Simulation summary

Calculations on W substituting for In next to a vacant In site in bixbyite indium oxide (charge +1, spin 1/2, on the In site with 6 O at a mean 2.18 Å and the In site with 6 O at a mean 2.19 Å, about C1 symmetry, nucleus: In with 6 O at 2.13 to 2.22 Å, 4.15 Å from the atom with the most spin) with DD-PBE0 on HSE06 geometries (remark: this charge is never the stable one) yield a quadrupolar coupling constant C$_Q$ of ¹¹⁵In of 166 MHz and a Voronoi spin population of the atom of 0.000 electrons.